## O12PoTl6 (space group R-3, No. 148)
DFT-r2SCAN results
interband contribution to ε2 at 3 eV: 3.3
interband contribution to ε2 at 5 eV: 3.5